## MnTeO3 in Pnma
r²SCAN with spin-orbit coupling results
spin canting angle: 0.78 deg
weak FM moment per magnetic site: 0.066 μ_B